Computed values

Crystal, Case, Method, Remark, Result
clean (0001) surface of ruthenium, "reaction [C5H7O2]* + HfCp2Me2 → Me* + [C5H7O2]Hf(C5H5)2Me* (HfCp2Me2 = bis(cyclopentadienyl)dimethylhafnium) at a full inhibitor layer of acetylacetone (enol) (bound by Hacac → C5H7O2* + ½ H2; 2.5 per nm²), in-plane cell area 1.57 nm²", r2SCAN+rVV10, not checked against measurements; other bonds change too, "saddle-point energy relative to the isolated reactants 0.05 eV; E_TS − E_IS, with the adsorbed state as initial state (IS) 0.99 eV; reaction energy from the separated reactants to the adsorbed products -1.53 eV"
"dehydrated amorphous SiO2 with 1.4 free OH groups per nm² and strained, exposed Si atoms", "reaction [C4H9S]* + Ru(EtCp)2 → EtCp* + [C4H9S]Ru(EtCp) (Ru(EtCp)2 = bis(ethylcyclopentadienyl)ruthenium) at a full inhibitor layer of butanethiol (bound by BuSH → C4H9S* + H*; 0.7 per nm²), in-plane cell area 1.45 nm²", r2SCAN+rVV10, "not checked against measurements; from a constrained structure, not a true saddle; one patch of a glass that a learned potential made; the slab has a lower form", "saddle-point energy relative to the isolated reactants 2.16 eV; E_TS − E_IS, with the adsorbed state as initial state (IS) 3.14 eV"
pristine NiAl(110), "reaction HfCp(NMe2)3 → C11H22HfN3* + H* (by C-H scission; HfCp(NMe2)3 = (cyclopentadienyl)tris(dimethylamido)hafnium), in-plane cell area 0.92 nm²", RPBE//r2SCAN+rVV10, r2SCAN+rVV10 missed its lab check on barriers, saddle-point energy relative to the isolated reactants 2.19 eV
clean (111) surface of copper, "reaction RuO4 → RuO3* + O* at a full inhibitor layer of butyl(dimethylamino)dimethylsilane (bound by SiMe2(nBu)(NMe2) → SiC8H20N* + ½ H2; 1.3 per nm²), less one molecule per cell,, in-plane cell area 1.48 nm²", rev-vdW-DF2//r2SCAN+rVV10, not checked against measurements, "saddle-point energy relative to the isolated reactants -2.05 eV; E_TS − E_IS, with the adsorbed state as initial state (IS) 0.75 eV; increase in TS energy caused by the inhibitor, relative to the uninhibited surface, each at its best site -0.26 eV; reaction energy from the separated reactants to the adsorbed products -2.41 eV"
a-HfO2 slab with 6.7 surface OH per nm², "reaction O-H* + HfCpCl3 → O-Hf(C5H5)Cl2* + HCl (HfCpCl3 = trichloro(cyclopentadienyl)hafnium) at a full inhibitor layer of butanethiol (bound by BuSH + OH* → C4H9S* + H2O; 3.3 per nm²), less one molecule per cell,, in-plane cell area 1.19 nm²", optB88-vdW//r2SCAN+rVV10, not checked against measurements; one patch of a glass that a learned potential made, "saddle-point energy relative to the isolated reactants -0.75 eV; E_TS − E_IS, with the adsorbed state as initial state (IS) 0.80 eV; increase in TS energy caused by the inhibitor, relative to the uninhibited surface, each at its best site 0.44 eV; reaction energy from the separated reactants to the adsorbed products -1.03 eV; reaction energy to the fully separated products, referenced to the separated reactants -0.71 eV"
a-Al2O3 slab with 7.2 surface OH per nm², "reaction [C8H17O3P]H* + MoO2Cl2 → [C8H17O3P]MoO2Cl* + HCl at a full inhibitor layer of octylphosphonic acid (bound by OctPO3H2 → OctPO3H2*; 4.5 per nm²), in-plane cell area 1.11 nm²", r2SCAN+rVV10, "not checked against measurements; from a constrained structure, not a true saddle; one patch of a glass that a learned potential made; the constraint may raise the top; the products lie above the transition state; the reference layer relaxed to a lower form; the slab has a lower form", saddle-point energy relative to the isolated reactants 0.70 eV
clean (110) surface of tungsten, "reaction Hf(NMe2)4 → C8H23HfN4* + H* (by C-H scission; Hf(NMe2)4 = tetrakis(dimethylamido)hafnium) at a full inhibitor layer of tris(dimethylamino)(methyl)silane (bound by SiMe(NMe2)3 → SiC5H15N2* + C2H6N*; 1.3 per nm²), less one molecule per cell,, in-plane cell area 1.48 nm²", r2SCAN+rVV10, not checked against measurements, "saddle-point energy relative to the isolated reactants -1.88 eV; E_TS − E_IS, with the adsorbed state as initial state (IS) 0.37 eV; increase in TS energy caused by the inhibitor, relative to the uninhibited surface, each at its best site 1.74 eV; reaction energy from the separated reactants to the adsorbed products -2.87 eV"
"native cobalt oxide, modelled as wurtzite CoO(0001) with 5.7 bridging OH/nm²", "reaction Ru(tmm)(CO)3 → Ru(tmm)(CO)2* + CO (Ru(tmm)(CO)3 = tricarbonyl(trimethylenemethane)ruthenium) at a full inhibitor layer of butanethiol (bound by BuSH + OH* → C4H9S* + H2O; 5.7 per nm²), in-plane cell area 1.40 nm²", optB88-vdW//r2SCAN+rVV10, "not checked against measurements; a structure isn't fully relaxed; from a constrained structure, not a true saddle; this method nearly closes the oxide's gap", "saddle-point energy relative to the isolated reactants 7.18 eV; E_TS − E_IS, with the adsorbed state as initial state (IS) 7.68 eV; increase in TS energy caused by the inhibitor, relative to the uninhibited surface, each at its best site 6.55 eV"